| Formula | Space group | System | Method | Result |
|---|---|---|---|---|
| SnCo | - | (10-10) film, ca. 10 Å thick, outermost tin exchanged for lead | PBEsol+SOC | theoretical band gap 0.00 eV |
| BiPt$_{9}$Hf$_{2}$ | No. 123 | neutral platinum-on-hafnium antisite defect, simulation box of 24 atoms | PBEsol | density of states within about 0.4 eV of the Fermi level 0.611 states/eV per atom |
| Nb6SnS8 | P-3 | - | HSE03 | density of states within about 0.4 eV of the Fermi level 0.163 states/eV per atom |
| Zn$_{6}$Se$_{5}$Te | No. 8 | neutral vacancy on the selenium sublattice (site 1 of 5), simulation box of 36 atoms | r2SCAN | mean outward shift of the defect site's first shell of neighbours -0.096 Å; largest shift of a host atom 0.746 Å |